Calculated properties

Calculations on a lead atom occupying a tin lattice site (Pb(Sn)) in intermetallic CaPd2Sn in P63/mmc (1 out of 8) with vdW-DF-cx (remark: doubtful: it includes the strain energy of another functional's geometry) yield an energy of substitution of 0.78 eV.
Calculations on an arsenic atom occupying a silicon lattice site (As(Si)) (site 2 of 2) in BaSi2 (barium silicide) in R-3m (1 out of 16) with DFT (PBEsol) yield an energy of substitution of -0.13 eV.
With SCAN, we obtain for a zirconium atom occupying a scandium lattice site (Zr(Sc)) in intermetallic ScTiMn4 in F-43m (1 out of 4) (remark: doubtful: it includes the strain energy of another functional's geometry) an energy of substitution of -0.33 eV.
With DFT (PBEsol), we obtain for Ge substituting for Al in Hf6PtAl2 in P-62m (1 in 6) an energy of substitution of -0.88 eV.
With DFT (r2SCAN), we obtain for a lutetium atom occupying a scandium lattice site (Lu(Sc)) (site 2 of 2) in Sc4ZnC2Bi in P-6m2 (1 out of 16) an energy of substitution of -0.03 eV.
Calculations on a cadmium atom occupying a silver lattice site (Cd(Ag)) (13-fold site) in intermetallic Ag2Sn in P-62m (1 out of 18) with hybrid DFT (HSE06) yield an energy of substitution of 0.13 eV.
With PET-OMat-S (machine-learned potential), we obtain for Sr substituting for Cd in CdIn2O4 in I41/amd (1 in 4) an energy of substitution of -3.46 eV.
With DFT (PBEsol), we obtain for a sulfur atom occupying an oxygen lattice site (S(O)) (3-fold site) in M-type LuTaO4 in C2/c (1 out of 16) an energy of substitution of 4.31 eV.
Calculations on a sulfur atom occupying a tellurium lattice site (S(Te)) (site 2 of 4) in GeBi4Te7 in P-3m1 (1 out of 21) with DFT (r2SCAN) (remark: doubtful: it includes the strain energy of another functional's geometry) yield an energy of substitution of -0.03 eV.
Calculations on a scandium atom occupying a titanium lattice site (Sc(Ti)) (site 2 of 2) in Ti3CrC4 (titanium chromium carbide) in R-3m (1 out of 12) with DFT (r2SCAN) (remark: doubtful) yield an energy of substitution of 1.16 eV.
With DFT (LDA), we obtain for a lithium atom occupying a tantalum lattice site (Li(Ta)) in cubic KTaO3 (1 out of 8) (remark: doubtful: it includes the strain energy of another functional's geometry) an energy of substitution of 13.07 eV.
With DFT (r2SCAN), we obtain for an antimony atom occupying a germanium lattice site (Sb(Ge)) (next to 3 In) in Ba3In2Ge4 (barium indium germanide) in C2/m (1 out of 12) an energy of substitution of -0.42 eV.
Calculations on a silicon atom occupying a gallium lattice site (Si(Ga)) in GaAl3As2Sb2 in P-4m2 (1 out of 4) with DFT (r2SCAN) yield an energy of substitution of 1.72 eV.
Calculations on a rhenium atom occupying a tungsten lattice site (Re(W)) in β-WB (1 out of 14) with r²SCAN+SOC (remark: doubtful: it includes the strain energy of another functional's geometry) yield an energy of substitution of 0.59 eV.
With BEEF-vdW, we obtain for a nitrogen atom occupying a sulfur lattice site (N(S)) (site 1 of 4) in 6R-TaS2 (1 out of 16) (remark: doubtful: the cells may differ in a second way, such as a distortion that only some of them made, so their differences needn't come from the stated change) an energy of substitution of 0.56 eV.
With rVV10, we obtain for a cobalt atom occupying a bismuth lattice site (Co(Bi)) (next to 6 Te) in Bi3Te2S in P-3m1 (1 out of 18) (remark: doubtful) an energy of substitution of 1.48 eV.
With hybrid DFT (HSE06), we obtain for a bismuth atom occupying a ruthenium lattice site (Bi(Ru)) in WC-type RuB (1 out of 18) an energy of substitution of 6.97 eV.
Calculations on a bismuth atom occupying a selenium lattice site (Bi(Se)) (site 1 of 2) in SnGe4Se2Te3 in R3m (1 out of 8) with vdW-DF-cx (remark: doubtful: it includes the strain energy of another functional's geometry) yield an energy of substitution of 1.13 eV.
Calculations on a gold atom occupying a platinum lattice site (Au(Pt)) in intermetallic NbPt2 in Immm (1 out of 18) with DFT (r2SCAN) yield an energy of substitution of 0.89 eV.
With r²SCAN+rVV10, we obtain for a cadmium atom occupying an antimony lattice site (Cd(Sb)) in Rh4Zn3Sb (rhodium zinc antimonide) in I4/mmm (1 out of 4) an energy of substitution of 0.94 eV.
Calculations on Si substituting for As (site 3 of 5) in Al2B4PAs5 in Cm (1 in 15) with DFT (LDA) (remark: doubtful: it includes the strain energy of another functional's geometry) yield an energy of substitution of 0.35 eV.
With PET-OMat-S (machine-learned potential), we obtain for Ba substituting for Sr in SrBiAs in C2/c (1 in 10) an energy of substitution of -0.09 eV.
Calculations on a calcium atom occupying an indium lattice site (Ca(In)) in InS (indium sulfide) in Pnnm (1 out of 16) with hybrid DFT (HSE06) yield an energy of substitution of -1.05 eV.
Calculations on a sulfur atom occupying a carbon lattice site (S(C)) (site 3 of 3) in Ti4TaAl2C3 (titanium tantalum aluminum carbide) in R3m (1 out of 12) with hybrid DFT (HSE06) (remark: doubtful: it includes the strain energy of another functional's geometry) yield an energy of substitution of 0.11 eV.
Calculations on P substituting for Te (site 7 of 8) in Hg10SSeTe8 in P1 (1 in 16) with DFT (LDA) (remark: doubtful: it includes the strain energy of another functional's geometry) yield an energy of substitution of 0.75 eV.
Calculations on a gallium atom occupying an aluminum lattice site (Ga(Al)) in B2 PdAl (1 out of 16) with DFT (PBEsol) yield an energy of substitution of 0.60 eV.
Calculations on a sodium atom occupying a titanium lattice site (Na(Ti)) in gamma TiAl (1 out of 16) with DFT (PBEsol) yield an energy of substitution of 2.29 eV.
Calculations on As substituting for Se in Ag2CdSiS3Se in Cm (1 in 4) with DFT (r2SCAN) yield an energy of substitution of 1.50 eV.
With DFT (r2SCAN), we obtain for Hg substituting for Al (site 2 of 2) in Ga3Al4N7 in C2/m (1 in 16) (remark: doubtful) an energy of substitution of 8.72 eV.
With PET-OMat-S (machine-learned potential), we obtain for Ge substituting for Ag in alpha′-Ag3In in Pm-3m (1 in 24) an energy of substitution of 0.52 eV.
Calculations on a tellurium atom occupying a sulfur lattice site (Te(S)) in AgAuS (silver gold sulfide) in P21/m (1 out of 12) with DFT (LDA) (remark: doubtful: it includes the strain energy of another functional's geometry) yield an energy of substitution of 0.48 eV.
Calculations on B substituting for N (next to 3 Nb and 3 Ta) in Ta2Nb3CN4 in P-6m2 (1 in 16) with SevenNet-0 (machine-learned potential) yield an energy of substitution of 2.22 eV.